Calculated properties

HSE06 run on magnesia, Li-for-Mg substitution (Li_{Mg}), charge 0, spin 1/2, about C4v symmetry, nucleus: Mg with 6 O at 2.01 to 2.21 Å, 2.21 Å from the atom with the most spin (remark: HSE06, which gave the structure, may spread the hole too far) finished: ²⁵Mg quadrupolar coupling constant CQ = 4.99 MHz, asymmetry parameter of the electric-field-gradient (EFG) tensor = 0.00, site spin magnetisation (Voronoi-cell integration) = 0.004 electrons, net s-electron spin within the atom's projector augmented-wave sphere = -0.003 electrons, integrated d spin density inside the atomic PAW sphere = 0.002 electrons